Ba2Sc2O5 (C2/m) was studied in rigid-ion Morse (force field), where its bulk modulus B_0 equals 81 GPa. Ni4InGa5 (Cm) was studied in PET-OMat-S (machine-learned potential), where its bulk modulus B_0 equals 115 GPa.